Within HSE06, V_As with 2 H added near the interface of Al2O3 on Ga-terminated GaAs(001) (1.7 Å deep in GaAs, from interface 1 at its cation-terminated top (001) face bordering Al2O3) (remark: one site in one model; the passivant doesn't stay bonded at the defect; the defect moves or rebonds away from this site; its depth differs with its charge) is found to have a net spin magnetic moment in charge state +2 of 1 Bohr magnetons and a largest local magnetic moment by Hirshfeld analysis, on As, charge state +2 of 0.18 Bohr magnetons.
C on Si's site near the interface of Al2O3 on 4H-SiC(0001) (3.4 Å into the 4H-SiC from interface 1, the Si face, (0001), of 4H-SiC against Al2O3, at a site bonded to 4 C) was studied in HSE06 (remark: one site in one model), where its net spin magnetic moment in charge state -1 equals 1 Bohr magnetons, its shortest bond length of the C atom, to C, charge state -1 equals 1.570 angstrom, its IAO-based partial atomic charge on C at total charge -1 equals -0.02 e and its largest local magnetic moment by Hirshfeld analysis, on C, charge state -1 equals 0.43 Bohr magnetons.
a missing O atom with added N near the SiO2/Si(001) interface (model 3) (1.8 Å from interface 1 on the amorphous SiO2 side) was studied in HSE06 (remark: one site in one model; its depth differs with its charge), where its net spin magnetic moment in charge state +1 equals 0.00 Bohr magnetons, its d(N–Si), shortest bond of the N atom, q = +1 equals 1.703 angstrom and its IAO-based partial atomic charge on N at total charge +1 equals -1.08 e.
Within HSE06, Te on Si's site near the interface of pseudomorphic Si0.75Ge0.25 on Si(001) (2.1 Å into the Si0.75Ge0.25 from interface 1, site bonded to 4 Si) (remark: one site in one model) is found to have a net spin magnetic moment in charge state 0 of 0.00 Bohr magnetons, a d(Te–Si), shortest bond of the Te atom, q = 0 of 2.644 angstrom and an IAO-based partial atomic charge on Te at total charge 0 of 0.27 e.
Zn on Hf's site near the interface of amorphous HfO2 on amorphous In3GaZn2O8 (0.9 Å into the amorphous HfO2 from interface 2, at a site bonded to 8 O) was studied in HSE06 (remark: one site in one model), where its net spin magnetic moment in charge state -1 equals 1 Bohr magnetons, its d(Zn–O), shortest bond of the Zn atom, q = -1 equals 1.968 angstrom, its IAO-based partial atomic charge on Zn at total charge -1 equals 1.52 e and its largest local magnetic moment by Hirshfeld analysis, on O, charge state -1 equals 0.76 Bohr magnetons.
N on Si's site with added H near the interface of Si4O5N2 on Si(001) (7.3 Å into the Si from interface 1) was studied in HSE06 (remark: one site in one model; the passivant doesn't stay bonded at the defect), where its net spin magnetic moment in charge state 0 equals 0.00 Bohr magnetons.
Within HSE06, Si on Hf's site near the interface of monoclinic HfO2(001) on amorphous SiO2 (site 0.4 Å inside monoclinic HfO2, counted from interface 2, coordinated to 7 O) (remark: one site in one model) is found to have a net spin magnetic moment in charge state +1 of 1 Bohr magnetons, a d(Si–O), shortest bond of the Si atom, q = +1 of 1.587 angstrom, an IAO-based partial atomic charge on Si at total charge +1 of 1.76 e and a largest local magnetic moment by Hirshfeld analysis, on O, charge state +1 of 0.75 Bohr magnetons.
a Si vacancy with added H near the interface of Si3N4 on Si(001) (1.2 Å into the Si from interface 1) was studied in HSE06 (remark: one site in one model), where its net spin magnetic moment in charge state -2 equals 1 Bohr magnetons, its d(H–N), shortest bond of the H atom, q = -2 equals 1.022 angstrom, its IAO-based partial atomic charge on H at total charge -2 equals 0.30 e and its largest local magnetic moment by Hirshfeld analysis, on Si, charge state -2 equals 0.41 Bohr magnetons.
an interstitial O atom near the interface of an Al2O3 layer on Si(001) (1.9 Å inside the Si at interface 2, the lower (001) face against Al2O3, bonds to 2 Si in the 0 charge state and to 2 Si in the -2 charge state) was studied in HSE06 (remark: one site in one model; its rebonding leaves an atom further out short of a bond; its depth differs with its charge), where its net spin magnetic moment in charge state -1 equals 1 Bohr magnetons, its d(O–Si), shortest bond of the O atom, q = -1 equals 1.630 angstrom, its IAO-based partial atomic charge on O at total charge -1 equals -0.91 e and its largest local magnetic moment by Hirshfeld analysis, on Si, charge state -1 equals 0.42 Bohr magnetons.
Within HSE06, an O vacancy with added H and F near the interface of orthorhombic Hf0.5Zr0.5O2(100) on amorphous SiO2 (at a depth of 0.3 Å in orthorhombic Hf0.5Zr0.5O2, measured from interface 1) (remark: one site in one model) is found to have a net spin magnetic moment in charge state 0 of 0.00 Bohr magnetons.
Within HSE06, an unsaturated bond on a Ge atom bonded to three O atoms, close to the interface of GeO2 on Ge(111) (5.9 Å from interface 2 on the amorphous GeO2 side) (remark: one site in one model) is found to have a net spin magnetic moment in charge state -1 of 0.00 Bohr magnetons, a d(Ge–O), shortest bond of the Ge atom, q = -1 of 1.859 angstrom and an IAO-based partial atomic charge on Ge at total charge -1 of 0.83 e.
free-standing hexagonal BN monolayer with one N atom replaced by Fe was studied in HSE06 (remark: such sites, shapes and spins missed their lab check), where its net spin magnetic moment (q = +2) equals 3 Bohr magnetons, its nearest-neighbour Fe–B distance in charge state +2 equals 2.11 angstrom, its Q_B(Fe) at q = +2 equals 0.48 e, its net spin magnetic moment (q = +1) equals 2 Bohr magnetons, its nearest-neighbour Fe–B distance in charge state +1 equals 1.98 angstrom and its Q_B(Fe) at q = +1 equals 0.14 e.
one Cl atom on free-standing graphene with a divacancy whose 4 rim atoms are replaced by O (at the top of the permeation barrier) was studied in RPBE-D3(0) on r²SCAN+rVV10 geometries (remark: bonds of the sheet break open; the spin state depends on the k-mesh), where its net spin moment equals 0.00 Bohr magnetons.
Within HSE06, interstitial H near the interface of HfO2 on GaAs(110) (5.4 Å into the amorphous HfO2 from interface 1, the upper (110) face of GaAs against HfO2, bonded to 1 O at charge +1, bonded to 2 Hf at charge -1) (remark: one site in one model) is found to have a net spin magnetic moment in charge state -1 of 0.00 Bohr magnetons, a d(H–Hf), shortest bond of the H atom, q = -1 of 1.930 angstrom and an IAO-based partial atomic charge on H at total charge -1 of -0.29 e.
Within HSE06, P on Si's site with added H near the interface of HfSiO4 on Si(001) (3.2 Å into the Si from interface 1, the upper (001) face of Si against HfSiO4) (remark: one site in one model) is found to have a net spin magnetic moment in charge state 0 of 0.00 Bohr magnetons.
Within HSE06, Ga_Si near the a-SiO2/a-InGaZnO4 interface (d = 1.3 Å from interface 1 into a-SiO2, local coordination 4 × O) (remark: one site in one model) is found to have a net spin magnetic moment in charge state +1 of 0.00 Bohr magnetons, a d(Ga–O), shortest bond of the Ga atom, q = +1 of 1.750 angstrom and an IAO-based partial atomic charge on Ga at total charge +1 of 1.16 e.